Crystal & Symmetry & System & Method & Result \\
\hline
La3Ni2Sn7 & Cmmm & -1.6% uniaxial strain along [010] & optPBE-vdW & density of states within about 0.4 eV of the Fermi level 0.454 states/eV per atom \\
HfNb$_{4}$Se$_{7}$Te$_{3}$ & #156 & - & LAK & density of states within about 0.4 eV of the Fermi level 0.485 states/eV per atom \\
Ag$_{2}$GeSiTe$_{4}$ & #42 & - & PBEsol & density of states within about 0.4 eV of the Fermi level 0.141 states/eV per atom \\
In$_{2}$PAs & #187 & - & PBEsol & density of states within about 0.4 eV of the Fermi level 0.400 states/eV per atom; energy relative to the P-3m1 order with 12% unlike pairs -1.305 meV/atom \\